Computed values

Sc2Pd5Ge3 in Cmc21, (021) facet; r2SCAN; surface formation energy: 1.39 J/m2
AgZn2GaS4 in I-42m, (102) facet; r2SCAN; surface formation energy: 0.50 J/m2
Fe4Pt in I4/m, (121) facet; r2SCAN; surface formation energy: 2.27 J/m2
Pb15CrS48 in Cm, (100) facet; r²SCAN+rVV10 (remark: may be polar); surface formation energy: 0.31 J/m2
molybdenum borocarbide in Cmcm, (010) facet; r2SCAN; surface formation energy: 2.01 J/m2
hexagonal Laves phase ZrOs2, (11-22) facet; r2SCAN; surface formation energy: 2.84 J/m2
Hf2MoO6 in P21/c, (001) facet; r²SCAN+rVV10; surface formation energy: 1.74 J/m2
Ca3MoO6 in R-3, (12-32) facet; r2SCAN; surface formation energy: 1.04 J/m2
BaAg5In in I-4m2, (301) facet; r2SCAN; surface formation energy: 0.72 J/m2
YDS in P21/m, (011) facet; r²SCAN+rVV10; surface formation energy: 1.34 J/m2
DyPt2In in P63/mmc, (0001) facet; r2SCAN; surface formation energy: 1.33 J/m2
KMgAs in P4/nmm, (001) facet; r²SCAN+rVV10; surface formation energy: 0.25 J/m2
Pr2Ti3O8I2 in Pbcn, (110) facet; r2SCAN; surface formation energy: 0.22 J/m2
Ca15SnGe16O48 in Cm, (110) facet; r2SCAN; surface formation energy: 1.15 J/m2
Pb8Sn7WTe16 in Cm, (20-1) facet; r²SCAN+rVV10; surface formation energy: 0.35 J/m2
Cu2SiTeS2 in Cmc21, (310) surface; r2SCAN; surface formation energy: 0.34 J/m2
AgSe2 in Pa-3, (511) facet; r2SCAN; surface formation energy: 0.36 J/m2
Ba2ZnV2O8 in P21/c, (100) surface; r²SCAN+U; surface formation energy: 0.56 J/m2
epsilon-NiIn in P6/mmm, (30-31) surface, no spin; r2SCAN; surface formation energy: 1.36 J/m2
Bi3SbS6 in P21/m, (10-1) facet; r²SCAN+rVV10; surface formation energy: 0.34 J/m2
HfWSi in Pnma, (112) facet; r2SCAN; surface formation energy: 2.56 J/m2
Pd5S8 in F-43m, (210) facet; r2SCAN; surface formation energy: 0.60 J/m2
Tb3Au3Ga8 in Immm, (011) facet; r2SCAN; surface formation energy: 1.03 J/m2
Hf3MnFe8 in R3m, (11-23) surface; r2SCAN; surface formation energy: 2.61 J/m2
Ba2AgZn3 in Fmmm, (100) facet; r2SCAN; surface formation energy: 0.63 J/m2
PbIn16Ge7Te32 in I-4, (101) facet; r2SCAN; surface formation energy: 0.20 J/m2
K4P3 in Cmcm, (021) facet; r2SCAN (remark: may be polar); surface formation energy: 0.34 J/m2
DySbTe3 in R3m, (0001) surface; r²SCAN+rVV10 (remark: may be polar); surface formation energy: 0.24 J/m2
Nb2Be17 in R-3m, (01-11) surface; r2SCAN; surface formation energy: 2.73 J/m2
PrNi4B in P6/mmm, (20-21) facet, spin-unpolarized; RPBE; surface formation energy: 1.56 J/m2
Zr4CuSi in P4/mcc, (101) facet; r2SCAN; surface formation energy: 1.85 J/m2
SnSi23 in Pm-3n, (110) facet; r2SCAN (remark: perhaps lowered by a distortion); surface formation energy: 1.03 J/m2